Computed values

formula  case  functional  avg. bond length (stretching bonds) [Å]  axial component of the bond's Cartesian interatomic force constant [eV/Å²]
α-cristobalite SiO2(101) with a single-silanol density of 4.9 nm⁻²  band of the Hf-O stretch of OH bonded to Hf (one mode per cell) at the reacting site before the step Hf-O-H* + Zr(NMe2)4 → Hf-O-Zr(NMe2)3* + HNMe2 (earlier: HfCl4 binds at O-H and loses Cl as HCl, then H2O replaces the grafted group's Cl with OH, releasing HCl (three times)), cell area 1.6 nm²  r2SCAN+rVV10  1.917  25.1